Computed values

compound	symmetry	system	method	remark	⁹¹Zr Fermi contact term A_iso [MHz]
HfZrO4	Pc	pair made of a substitutional strontium impurity at the hafnium site and a substitutional lanthanum impurity at the zirconium site, polar orthorhombic phase, Hf and Zr in alternate (001) planes, charge 0, spin 1/2, about C1 symmetry, nucleus: Zr with 7 O at 2.11 to 2.19 Å, 2.14 Å from the atom with the most spin	HSE	the defect's images may have set the spin's place; the isotropic part is numerically unsure by about 3 MHz; the isotropic part lacks core polarization	8.95
monoclinic ZrO2	P21/c	pair made of a substitutional nitrogen impurity at the oxygen site and a substitutional nitrogen impurity at the oxygen site, charge -1, spin 1/2, on the O site with 4 Zr at a mean 2.21 Å and the O site with 4 Zr at a mean 2.21 Å, about Ci symmetry, nucleus: Zr with 6 O at 2.07 to 2.27 Å and 1 N at 2.27 Å, 2.27 Å from the atom with the most spin, mean of 2 alike	PBEsol on HSE06 geometries	this charge is never the stable one; the isotropic part is numerically unsure by about 3 MHz; the isotropic part lacks core polarization	-10.5